DFT results

According to DFT (PBEsol), wurtzite ZnS (biaxially strained by -1.6% in the (0001) plane) has an out-of-plane strain normal to (0001) of 1.006 %.
At the DFT (PBEsol) level, CoIrMn2Ge2 (P-6m2) (biaxially strained by +2% in the (0001) plane) shows an average volume per atom of 13.2 A^3/atom.
At the TPSS level, PtNiSi2 (Pmn21) (on the lattice of PtPdSi2) shows a DOS within ~0.2 eV of EF of 0.322 states/eV per atom.
According to DFT (PBE), ZrHfO4 (P-4m2) (at 9 GPa) has an average volume per atom of 10.9 A^3/atom.